At the r²SCAN level, Pb_Al (site 1 of 2) in tetragonal intermetallic WPt12Al3 (P4/mmm) (substituted fraction x = 1/6) shows a DOS within ~0.4 eV of EF of 0.474 states/eV per atom.
At the r²SCAN level, Ga2Al3P4As (Imm2) shows a heat of formation of -0.6 eV/atom.
According to GGA-PBEsol, triclinic zinc cadmium telluride Zn5Cd3Te8 (P1) has a ρ of 4.909 g/cm³, an average nearest-neighbour interatomic distance of 2.641 Å, a lattice constant a of 8.245 Å, a b lattice parameter of 8.485 Å, a cell length c of 8.746 Å and an average distance d_avg from Zn to the 4 nearest atoms of 2.658 Å.
At the TM level, triclinic aluminum indium selenide AlIn2Se3 (P1) shows a CBM effective mass of 0.16 mₑ.